HSE06 gives a S_{Si}-Sb_{Si} pair in Si (charge 0, spin 1/2, about C3v symmetry, nucleus: Si with 4 Si at 2.35 to 2.37 Å, 3.75 Å from the atom with the most spin, mean of 6 alike) (remark: the cell is far too small for this state) a net spin on the atom (in its Voronoi cell) of 0.013 electrons, a net s spin on the atom (in its PAW sphere) of 0.002 electrons, a net p spin on the atom (in its PAW sphere) of 0.001 electrons and a net d spin on the atom (in its PAW sphere) of 0.001 electrons.
PBEsol predicts that the band of the O-H stretch of hydrogen-bonded OH bonded to Si (the lower in wavenumber of 2 such; 4 modes per cell) at the reacting site before the step O-H* + HfCl4 → O-HfCl3* + HCl on (0001) surface of α-quartz SiO2 bearing 9.7 geminal silanols per nm² (computational cell 1.4 nm² in area) (remark: not checked against measurements) has an infrared intensity (per cell, field normal to the surface) of 15 km/mol.
HISS gives an O vacancy in amorphous Ga2O3 (180-atom sample no. 7, Fermi level at the conduction band minimum, against ½O2) (remark: a learned potential made the glass; not checked against measurements; corrected for the glass's own relaxation) a formation energy at the most stable site (charge +2) of 3.99 eV.
HSE06 ΔSCF on r2SCAN geometries gives a Ba_{Hf}-F_{O} pair in monoclinic HfO2 in P21/c, #14 (charge -1, on the O site with 3 Hf at 2.04 to 2.14 Å, atom: F with 2 Hf at 2.05 to 2.19 Å, 2 O at 2.39 to 2.56 Å and 1 Ba at 2.42 Å, part of the defect) (remark: such values missed their lab check, which had only other elements) a core-level F 1s binding-energy shift (relative to F on O's site at charge +1) of -0.78 eV.
HSE06 predicts that a C_{N}-Li_{Al} pair in Al1 N1 (charge 0, spin 1/2, about Cs symmetry, nucleus: N with 4 Al at 1.86 to 1.88 Å, 2.79 Å from the atom with the most spin, mean of 2 alike) (remark: this charge is never the stable one) has a principal ¹⁴N hyperfine value (smallest in size) of 0.68 MHz, a principal ¹⁴N hyperfine value (middle in size) of 0.80 MHz, a principal ¹⁴N hyperfine value (largest in size) of 5.44 MHz and a core-polarization part of the isotropic ¹⁴N hyperfine coupling of -1.35 MHz.
r²SCAN gives Ag interstitial in amorphous SiBCN with an H content of 8% (for q = -1, averaged over cells with only the lowest-energy site of each counted) (remark: this method missed its lab check; the glass is a bond-switching model; the guest binds to a flaw of the glass in some cells) a distance from Ag to its nearest atom of 2.02 Å.
r2SCAN+rVV10 predicts that polar orthorhombic (Pca21) HfO2 with In on 6.25% of the cation sites and compensating vacancies on 1.56% of the O sites ((111) film at +2% biaxial strain, one quasi-random Hf30In2O63 cell, uniform polarization reversal with the polar and spacer layers swapping roles) (remark: not checked against measurements; another path to the same state is lower) has a switching barrier of 69.4 meV per formula unit.
transition-state theory on rev-vdW-DF2//r2SCAN+rVV10 predicts that the reaction Ge-H* + SiH2Cl2 → Ge-Cl* + SiH3Cl (ligand's swap with surface hydrogen) on H-passivated Ge(100)-(2×1), each dimer atom bonded to one H (slab model with a 1.28 nm² lateral cell) (remark: not checked against measurements) has a log10 of the rate of crossing the barrier in s⁻¹ (from the gas at 1 Torr, per free site, 100 °C) of -11.4, a log10 of the rate of crossing the barrier in s⁻¹ (from the gas at 1 Torr, per free site, 200 °C) of -8.6, a log10 of the rate of crossing the barrier in s⁻¹ (from the gas at 1 Torr, per free site, 300 °C) of -6.8, a log10 of the rate of crossing the barrier in s⁻¹ (from the gas at 1 Torr, per free site, 400 °C) of -5.5, a log10 of the rate constant of crossing the barrier in s⁻¹ (from the adsorbed state, 100 °C) of -3.2 and a log10 of the rate constant of crossing the barrier in s⁻¹ (from the adsorbed state, 200 °C) of 0.1.
r²SCAN gives amorphous La2O3 with one added In atom (for q = 0, averaged over cells with only the lowest-energy site of each counted) (remark: this method missed its lab check; a learned potential made the glass; charge or spin leaves the guest in some cells) a distance from In to its nearest atom of 2.19 Å.
B3LYP-D4/C-PCM predicts that aqueous-phase Si-N cleavage by HF + HCl in Si(NHSiH3)2(NH2)-NHSiH3 (SiN cluster model) (3 extra explicit H2O, [preassociated etchant] = 1 M, associative mechanism) (remark: this method missed its lab check; ωB97M-V's Si-N barriers are far below those from measured etch rates) has a Gibbs energy rise at 25 °C (between the two points that set ωB97M-V's barrier) of 26.6 kJ/mol.
r2SCAN+rVV10 gives the reaction OH* + H* → H2O(g) (recombinative desorption) at two neighbouring top atoms (In-OH and In-H) on H-passivated InN(0001), except at the reaction site (H on 3 of every 4 surface atoms, 1.30 nm² slab cell) (remark: the surface rearranged as it relaxed) a O-H distance at the transition state (a bond that the reaction forms) of 1.47 Å, a In-H distance at the transition state (a bond that the reaction breaks) of 1.89 Å, a In-O distance at the transition state (a bond that the reaction breaks) of 2.12 Å and a lower bound on the transition state's imaginary frequency of 1080 cm-1.
r2SCAN-D4/SMD//B3LYP-D4 with no outer waters and a literature proton hydration energy predicts that the reaction [Te(HO2)(OH)3](aq) ⇌ [TeO(HO2)(OH)2]⁻(aq) + H⁺(aq) (ligand, in any protonation state: peroxide) (remark: the same calculation in ωB97M-V/SMD missed its lab check; the method's mean absolute error on like measurements is 4.0 log units) has a pKa at 25 °C of 7.1.